Simulation summary

CaO2 (Pna21) (start: r²SCAN) was studied in GW (G₀W₀@r²SCAN), where its calculated energy band gap equals 7.04 eV.
celestine (SrSO4) (Pnma) was studied in GW (G₀W₀@r²SCAN), where its calculated energy band gap equals 9.64 eV.
LiYCdAs2 (P3m1) was studied in HSE06, where its calculated energy band gap equals 1.13 eV.
Cs2PbZnF6 (Fm-3m) was studied in HSE06 with spin-orbit coupling, where its calculated energy band gap equals 5.03 eV.
Within HSE06+D3, MgPdO₂(OH)₂ (Pm) is found to have a calculated energy band gap of 3.07 eV.
Within optB86b-vdW, hexagonal GST124 (R3̄m) is found to have a calculated energy band gap of 0.19 eV.
ThHfN₂ (Pnma) was studied in r2SCAN, where its calculated energy band gap equals 0.00 eV.
BaTh₂S₄ (I4̄2d) was studied in r2SCAN, where its calculated energy band gap equals 0.00 eV.